{"compound": "isolated neutral Si–Pt atom pair", "system": "most stable electronic state found", "method": "scalar-relativistic r2SCAN", "E_HOMO at R = 0.6 Å [eV]": -5.66, "E_HOMO at R = 0.7 Å [eV]": -5.48, "E_HOMO at R = 0.8 Å [eV]": -5.39, "E_HOMO at R = 0.9 Å [eV]": -5.35, "E_HOMO at R = 1 Å [eV]": -4.83, "E_HOMO at R = 1.1 Å [eV]": -4.34}
{"compound": "isolated neutral Tc–Pb atom pair", "system": "most stable electronic state found", "method": "scalar-relativistic r2SCAN", "E_HOMO at R = 0.4 Å [eV]": -3.65, "E_HOMO at R = 0.45 Å [eV]": -3.50, "E_HOMO at R = 0.5 Å [eV]": -4.87, "E_HOMO at R = 0.6 Å [eV]": -4.56, "E_HOMO at R = 0.7 Å [eV]": -4.67, "E_HOMO at R = 0.8 Å [eV]": -4.72}
{"compound": "isolated neutral Na–Ca atom pair", "system": "most stable electronic state found", "method": "scalar-relativistic r2SCAN", "E_HOMO at R = 2.6 Å [eV]": -2.80, "E_HOMO at R = 2.8 Å [eV]": -2.81, "E_HOMO at R = 3 Å [eV]": -2.83, "E_HOMO at R = 3.25 Å [eV]": -2.87}
{"compound": "an isolated pair of neutral Br and Zr atoms", "system": "lowest electronic state found", "method": "scalar-relativistic r2SCAN", "E_HOMO at R = 0.3 Å [eV]": -3.85, "E_HOMO at R = 0.35 Å [eV]": -4.65, "E_HOMO at R = 0.4 Å [eV]": -4.52, "E_HOMO at R = 0.45 Å [eV]": -4.45, "E_HOMO at R = 0.5 Å [eV]": -3.14, "E_HOMO at R = 0.6 Å [eV]": -3.12}